Crystal; Method; Remark; Result
amorphous SiO2-La2O3 (molar ratio 88.9:11.1); r2SCAN; a learned potential made the glass; energy of formation -3.072 eV/atom
amorphous Fe81B8Ni6Y5; r2SCAN; a learned potential made the glass; "mass density (ρ) 7.302 g/cm^3; CN_avg 12.3; bond length (mean) 2.591 Å; formation energy E_f 0.0820 eV/atom"
amorphous Si40Se32S28; r2SCAN with HSE06's shift; "a learned potential made the glass; this method failed a lab check: Tauc gap, between like materials"; calculated band gap energy by the Tauc method 2.71 eV
amorphous ZnO-GeO2-WO3-In2O3 (molar ratio 46.2:30.8:20.5:2.6); r2SCAN with HSE06's shift; a learned potential made the glass; "calculated band gap energy by the Tauc method 4.09 eV; n at 633 nm 1.908"